Simulation summary

PBEsol+DMFT run on V4SbSe8 (space group I-4m2, tetragonal), neutral antisite vanadium on the selenium sublattice (7-fold site), 26-atom supercell (remark: doubtful: a label or description may not fit the structure that was computed) finished: largest local d moment surviving at long times in the paramagnet = 1.500 μB, largest equal-time local magnetic moment of any d shell = 2.285 μB